Simulation summary

monoclinic Sc2PtSi2 [C2/m, #12]
functional: DFT (r2SCAN)
dNN(Si–Si): 2.40 Å
closest Pt–Si contact distance: 2.41 Å
closest Sc–Si contact distance: 2.80 Å

monoclinic Y2ScZrP4 [P2/m, #10]
functional: DFT (r2SCAN)
closest Sc–P contact distance: 2.68 Å
closest Zr–P contact distance: 2.68 Å
closest Y–P contact distance: 2.80 Å

tetragonal BaFeNiAs2 [I-4m2, #119]
functional: DFT (r2SCAN)
closest Fe–As contact distance: 2.37 Å
closest Ni–As contact distance: 2.37 Å
closest Ba–As contact distance: 3.44 Å

MgZnIn2 [R-3m]
functional: DFT (r2SCAN)
closest Zn–In contact distance: 2.85 Å
closest Mg–In contact distance: 3.07 Å

cubic Ni8PdS8 [Fm-3m, #225]
functional: DFT (r2SCAN)
closest Ni–S contact distance: 2.14 Å
closest Pd–S contact distance: 2.54 Å

tetragonal Ca2Ir3InGa4 [P-4m2, #115]
functional: DFT (r2SCAN)
closest Ir–Ga contact distance: 2.46 Å
closest In–Ga contact distance: 2.65 Å
closest Ca–Ir contact distance: 3.15 Å

orthorhombic SrRhSn2 [Cmcm, #63]
functional: DFT (r2SCAN)
closest Rh–Sn contact distance: 2.57 Å
closest Sr–Sn contact distance: 3.51 Å

hexagonal Gd5Sn3 [P6_3/mcm, #193]
functional: DFT (r2SCAN)
closest Gd–Sn contact distance: 3.10 Å
dNN(Gd–Gd): 3.28 Å

monoclinic HfZrSeS5 [Pm, #6]
functional: r²SCAN+rVV10
dNN(S–S): 2.08 Å
closest Se–S contact distance: 2.22 Å
closest Hf–S contact distance: 2.58 Å
closest Zr–S contact distance: 2.60 Å

tetragonal BaZn2AlSi [I4mm, #107]
functional: DFT (r2SCAN)
closest Al–Si contact distance: 2.59 Å
closest Zn–Si contact distance: 2.62 Å
closest Ba–Si contact distance: 3.41 Å

rhombohedral CaAg2MgCl6 [R3, #146]
functional: DFT (r2SCAN)
closest Mg–Cl contact distance: 2.51 Å
closest Ag–Cl contact distance: 2.63 Å
closest Ca–Cl contact distance: 2.71 Å

monoclinic Sr7CaMn5Ti3O24 [Cm, #8]
functional: r²SCAN+U
closest Mn–O contact distance: 1.87 Å
closest Ti–O contact distance: 1.91 Å
closest Ca–O contact distance: 2.51 Å
closest Sr–O contact distance: 2.57 Å

rhombohedral Mg2CoZn3 [R-3m, #166]
functional: DFT (r2SCAN)
closest Co–Zn contact distance: 2.51 Å
closest Mg–Zn contact distance: 2.90 Å

tetragonal YCu2Si2 [I4/mmm, #139]
functional: DFT (r2SCAN)
dNN(Si–Si): 2.35 Å
closest Cu–Si contact distance: 2.37 Å
closest Y–Si contact distance: 3.04 Å

monoclinic Sr7NbSi2N9 [P2_1/m, #11]
functional: DFT (r2SCAN)
closest Si–N contact distance: 1.73 Å
closest Nb–N contact distance: 1.90 Å
closest Sr–N contact distance: 2.48 Å

Ba(N3)Br [P21/m]
functional: DFT (r2SCAN)
dNN(N–N): 1.17 Å
closest Ba–N contact distance: 2.95 Å
closest Ba–Br contact distance: 3.24 Å

La6Au2CN [P21/c]
functional: DFT (r2SCAN)
closest La–N contact distance: 2.60 Å
closest La–C contact distance: 2.62 Å
closest La–Au contact distance: 3.09 Å

SrBiSb [P21/m]
functional: r²SCAN+rVV10
dNN(Sb–Sb): 2.93 Å
dNN(Bi–Bi): 3.10 Å
closest Sr–Sb contact distance: 3.41 Å

tetragonal ScNiIn5 [P4/mmm, #123]
functional: DFT (r2SCAN)
closest Ni–In contact distance: 2.69 Å
dNN(In–In): 2.93 Å
closest Sc–In contact distance: 3.13 Å

tetragonal YAgP2 [P4/nmm, #129]
functional: DFT (r2SCAN)
closest Ag–P contact distance: 2.69 Å
dNN(P–P): 2.70 Å
closest Y–P contact distance: 2.88 Å

orthorhombic CsHg2S2Cl [Pmmn, #59]
functional: r²SCAN+rVV10
closest Hg–S contact distance: 2.35 Å
closest Cs–S contact distance: 3.38 Å
closest Cs–Cl contact distance: 3.41 Å

hexagonal Pt2ZrGa [P6_3/mmc, #194]
functional: DFT (r2SCAN)
closest Pt–Ga contact distance: 2.59 Å
closest Pt–Zr contact distance: 2.85 Å

Ag2ZrSe3 [P1]
functional: DFT (r2SCAN)
closest Ag–Se contact distance: 2.59 Å
closest Zr–Se contact distance: 2.66 Å

KPdP [P21/c]
functional: r²SCAN+rVV10
closest Pd–P contact distance: 2.29 Å
closest K–Pd contact distance: 3.13 Å

MnNi2Pt9 [P4/mmm]
functional: DFT (r2SCAN)
closest Ni–Pt contact distance: 2.69 Å
dNN(Pt–Pt): 2.72 Å
closest Mn–Pt contact distance: 2.74 Å

rhombohedral Ba4Mn3AmO12 [R-3m, #166]
functional: r²SCAN+U
closest Mn–O contact distance: 1.87 Å
closest Am–O contact distance: 2.18 Å
closest Ba–O contact distance: 2.83 Å

tetragonal Sc5MgPd4 [P4/mmm, #123]
functional: DFT (r2SCAN)
closest Sc–Pd contact distance: 2.80 Å
closest Sc–Mg contact distance: 3.20 Å

orthorhombic Ag4Au8In [Pmm2, #25]
functional: DFT (r2SCAN)
closest Au–In contact distance: 2.72 Å
dNN(Au–Au): 2.84 Å
closest Ag–Au contact distance: 2.88 Å
dNN(Ag–Ag): 2.90 Å

orthorhombic KCu3O(SO4)2Cl [Pnma, #62]
functional: r²SCAN+U
closest S–O contact distance: 1.46 Å
closest Cu–O contact distance: 1.92 Å
closest Cu–Cl contact distance: 2.35 Å
closest K–O contact distance: 2.78 Å

TaTl3Po4 [I-43m]
functional: r²SCAN+rVV10
closest Ta–Po contact distance: 2.69 Å
closest Tl–Po contact distance: 3.44 Å

orthorhombic FeCo [Imma, #74]
functional: DFT (r2SCAN)
closest Fe–Co contact distance: 2.44 Å

CaAl2Si2O8 [P-1]
functional: DFT (r2SCAN)
closest Si–O contact distance: 1.59 Å
closest Al–O contact distance: 1.71 Å
closest Ca–O contact distance: 2.30 Å